ωB97X-D3(BJ) gives the pre-reactive complex for the protonolysis reaction Al(CH3)2Cl + CH3CH2OH → Al(CH3CH2O)(CH3)Cl + CH4 in the gas phase (singlet state) a d(H–C) for the bond formed by the reaction of 2.92 Å and a H-C MBO (bond formed on reaction) of 0.00.

r²SCAN on HSE06 geometries predicts that Al on C's site next to N on C's site in C (Fd-3m) (charge +1, spin 1/2, about Cs symmetry, nucleus: C with 4 C at 1.52 to 1.55 Å, 2.36 Å from the atom with the most spin, mean of 2 alike, the higher in isotropic coupling's size of 2 such) (remark: probably depends on the cell's size; in a test radical the isotropic part was over 25% off the all-electron value) has an A_iso(¹³C) of 7.98 MHz and a b(¹³C) (where A∥ = a + 2b) of 3.11 MHz.